- La2PtCu [Amm2], -3.6% biaxial strain in the (100) plane: DFT (PBEsol) DOS within ~0.2 eV of EF 0.908 states/eV per atom, mean Fermi speed 3.772 10⁵ m/s, elastic strain energy 15.77 meV per atom, average in-plane stress (tensile positive) -2.992 GPa